At the GGA-PBE level, Ag3VO4 [C2/c] shows a reciprocal of the direction-averaged inverse hole effective mass of 1.131 mₑ. According to r²SCAN, tetragonal LiPSe4Zn [I-4] has a reciprocal of the direction-averaged inverse hole effective mass of 0.752 mₑ. According to revTPSS, an atomically thin sheet of hexagonal ordered GaTe0.5Se0.5 [P6_3mc] (1 layer) has a reciprocal of the direction-averaged inverse hole effective mass of 0.194 mₑ. At the GGA-PBEsol level, orthorhombic Al2Ga2InP5 [Imm2] shows a reciprocal of the direction-averaged inverse hole effective mass of 0.281 mₑ, a G_VRH of 44.80 GPa, an E_VRH of 113.6 GPa, a Hill-averaged Poisson ratio of 0.268 and a Vickers hardness (empirical model) of 6.764 GPa. According to PBE+D3(BJ), tetragonal ordered Na0.625Li0.375F [I4/mmm] has a reciprocal of the direction-averaged inverse hole effective mass of 2.397 mₑ. According to GGA-PBE, MgAlInS4 [Imma] has a reciprocal of the direction-averaged inverse hole effective mass of 0.846 mₑ, a G_VRH of 29.45 GPa, an E_VRH of 77.57 GPa, a frequency of the highest optical mode at Γ in the computed cell of 362.2 cm^-1 and a formation energy referenced to the Fd-3m phases of MgIn2S4 and MgAl2S4 of 18.21 meV atom⁻¹. According to revTPSS, Sr4Ca4SnGe3 [Pm] has a reciprocal of the direction-averaged inverse hole effective mass of 0.374 mₑ. At the GGA-PBEsol level, molybdenum(VI) oxide-II (remark: doubtful) shows a reciprocal of the direction-averaged inverse hole effective mass of 1.728 mₑ.